Calculated properties

When the reaction O-[C3H9Si]* + NiCp2 → O-Ni(C5H5)* + [C3H9Si]C5H5 (NiCp2 = bis(cyclopentadienyl)nickel) at a full inhibitor layer of (dimethylamino)trimethylsilane (bound by SiMe3(NMe2) + H* → SiC3H9* + C2H7N; 2.8 per nm²) on a-SiO₂ (4.1 OH/nm²) (10 Pa gas pressure, 1.45 nm² cell) is calculated with transition-state theory on optB88-vdW//r2SCAN+rVV10 (remark: not checked against measurements; its electronic state is in doubt; one patch of a glass that a learned potential made; the slab has a lower form; with estimated vibrations), the log10(r_net / s⁻¹) per site at 150 °C, competing reactions neglected is -30.0, the log10(r_net / s⁻¹) per site at 250 °C, competing reactions neglected is -24.3 and the log10(r_net / s⁻¹) per site at 350 °C, competing reactions neglected is -20.3.